Calculated properties

At the r2SCAN+rVV10 level, the reaction La-O-H* + ZrCl4 → La-O-ZrCl3* + HCl (next cycle's ligand exchange; following O-H* + LaCp3 → O-La(C5H5)2* + CpH and then O-La(C5H5)2* + H2O → O-La(C5H5)(OH)* + CpH and then O-La(C5H5)(OH)* + H2O → O-La(OH)2* + CpH; the grafted La is bonded to two O and two OH of the surface) on SiO2(101) (α-cristobalite, 4.9 single silanols/nm²) (A_cell = 1.63 nm²) (remark: the starting surface has a lower form) shows a change in slab dipole per cell along the outward normal from before to after the step, once any volatile product has left of -0.38 e Å.

According to r2SCAN+rVV10, the etch step (*Ge)GeBr3 → *GeBr + GeBr2(g) (GeBr2 leaving) on Ge(111) surface with each topmost Ge atom bonded to one H atom (A_cell = 1.25 nm²) has an out-of-plane dipole change per cell at the transition state (relative to the surface before reaction, positive outwards) of -0.28 e Å, a Hirshfeld charge of the reacting Br in the TS of -0.08 e and a change in supercell dipole along the outward surface normal, from the pre-reaction surface to the post-reaction surface free of gaseous products of 0.20 e Å.

At the r2SCAN+rVV10 level, the reaction SnCl3* → SnCl2* + Cl* (decomposition of an adsorbed fragment; the group's Cl moves to a surface Si atom that is three or more bonds from its site, and its Sn atom bonds to a surface Si atom that is three or more bonds from its site) at neighbouring atoms of two dimers in one row (Si-SnCl3 and Si-Cl) on otherwise clean Si(001)(2×1) (A_cell = 2.36 nm²) (remark: the surface rearranged as it relaxed) shows a surface-normal dipole of the simulation cell at the TS minus that of the surface before reaction (positive outwards) of 0.01 e Å, a Hirshfeld partial charge of the reacting Sn at the TS of 0.38 e and a Hirshfeld partial charge of the reacting Cl at the TS of -0.15 e.

At the r2SCAN+rVV10 level, the etch step SOCl2(g) → Cl (on 1 Al) + SOCl (on 1 Al and 1 N), with the surface's Al-N formed, and Al-N parted (SOCl2 breaking its S-Cl bond) on bare (10-10) surface of AlN (A_cell = 0.93 nm²) (remark: a lower product lies off this path; crowded by its periodic images) shows a Δμ_⊥ per cell (initial surface → adsorbed products, outward positive) of -0.44 e Å.

At the r2SCAN+rVV10 level, the etch step (*N)2(*NH)Si(OH) + HF(g) + NH3(g) → (*N)2(*NH)SiF + H2O(g) + NH3(g) (HF replacing OH, with NH3 as the proton's relay) on β-Si3N4(0001) with 6.0 OH and 6.0 NH per nm² (1.50 nm² cell) (remark: the surface is metastable, as it has a lower form) shows a change in supercell dipole along the outward surface normal, from the pre-reaction surface to the post-reaction surface free of gaseous products of 0.05 e Å.